When Cr(110) deposited on SnO₂(110) is calculated with r2SCAN+rVV10 (remark: this method failed its lab check), the ideal work of separation (W_sep) is 2.74 J m-2, the W_ad (capped at 2γ_metal) is 2.74 J m-2 and the equilibrium contact angle is 97 deg.
We ran r2SCAN+rVV10 on ZnTe(100) (F-43m) deposited on RbH(100) (Fm-3m) and found that its separation work is 0.74 J m-2, its shortest interfacial contact distance is 1.68 Å and its dipole potential step across the interface is 2.77 eV.